{"formula": "Ca8Ir2Ga", "sg": "C2/m", "xc": "r2SCAN", "mean Bader charge (Ca) [e]": 1.16, "mean Bader charge (Ir) [e]": -3.34, "mean Bader charge (Ga) [e]": -2.60}
{"formula": "1T-TiS₂", "xc": "r²SCAN+rVV10", "hole mass (in the ab plane) [m_e]": 0.18, "hole mass (along c) [m_e]": 1.9}
{"formula": "CaCo2GeP", "sg": "I4mm", "xc": "r2SCAN", "mean Bader charge (Ca) [e]": 1.39, "mean Bader charge (Co) [e]": -0.09, "mean Bader charge (Ge) [e]": -0.37, "mean Bader charge (P) [e]": -0.84}
{"formula": "Mg5Zn4Sn", "sg": "P4/mmm", "xc": "r2SCAN", "states at Fermi level with spin-orbit coupling [per eV per atom]": 0.38}
{"formula": "HgInVI₆", "sg": "P312, trigonal", "xc": "r²SCAN+U+rVV10", "sizes of spin moments (with spin-orbit coupling, V) [μB]": 2.64}
{"formula": "K₂LiTl₃I₆", "sg": "C2/m, monoclinic", "xc": "r²SCAN+rVV10", "quadrupole coupling size (Li) [MHz]": 0.040, "highest NQR line (Li) [MHz]": 0.020}
{"formula": "Ta₄Ru₅Ge", "sg": "P4/mmm, tetragonal", "xc": "r2SCAN", "states at Fermi level with spin-orbit coupling [per eV per atom]": 0.71}
{"formula": "Sc₄HfP₅", "sg": "Immm, orthorhombic", "xc": "r2SCAN", "elastic constant (C11) [GPa]": 211, "elastic constant (C12) [GPa]": 40.3, "elastic constant (C13) [GPa]": 83.5, "elastic constant (C22) [GPa]": 260, "elastic constant (C23) [GPa]": 40.0, "elastic constant (C33) [GPa]": 210}
{"formula": "Zr2Ir2BiSb", "sg": "Pm", "xc": "r2SCAN", "shear modulus [GPa]": 69.6, "Young's modulus [GPa]": 181, "Poisson ratio": 0.30, "density [g/cm³]": 11.4, "hydrostatic bulk modulus [GPa]": 154, "universal anisotropy index": 0.00}
{"formula": "GaSCl", "sg": "Pmn2₁, orthorhombic", "xc": "r²SCAN+rVV10 shifted to the HSE06 gap", "refractive index at 589 nm (along a)": 2.14, "refractive index at 589 nm (along b)": 2.08, "refractive index at 589 nm (along c)": 2.13}
{"formula": "TiNiRuIr", "sg": "Pmmm, orthorhombic", "xc": "r2SCAN", "elastic constant (C11) [GPa]": 339, "elastic constant (C12) [GPa]": 223, "elastic constant (C13) [GPa]": 220, "elastic constant (C22) [GPa]": 400, "elastic constant (C23) [GPa]": 175, "elastic constant (C33) [GPa]": 418}
{"formula": "BiAl₂S₄", "sg": "P4/nnc, tetragonal", "xc": "r2SCAN", "electron density of states mass [m_e]": 6.4, "effective density of conduction states at 300 K [per cm³]": 4.1e+20, "distance to the next conduction band [eV]": 0.00, "hole mass [m_e]": 1.3, "hole density of states mass [m_e]": 2.2, "effective density of valence states at 300 K [per cm³]": 8.4e+19}
{"formula": "Ti₅Si₂Te₂", "sg": "Cmce, orthorhombic", "xc": "r2SCAN", "mean Bader basin volume (Ti) [Å³]": 11.4, "mean Bader basin volume (Si) [Å³]": 20.9, "mean Bader basin volume (Te) [Å³]": 30.1}
{"formula": "C₁₈H₁₇N₃OS", "sg": "P1̄, triclinic", "xc": "r²SCAN+rVV10", "volume [Å³/atom]": 9.3}
{"formula": "NaCaInBr4", "sg": "Imma", "xc": "r²SCAN+rVV10", "mean electron mass [m_e]": 1.40}
{"formula": "CaMoF₅", "sg": "P2₁/c, monoclinic", "xc": "r²SCAN+U", "mean Bader charge (Ca) [e]": 1.71, "mean Bader charge (Mo) [e]": 2.19, "mean Bader charge (F) [e]": -0.78}